DFT results

A nanosheet of AlSiTe (No. 166) (2L) was studied in LDA+SOC, where its calculated minimum vertical band gap equals 1.473 eV.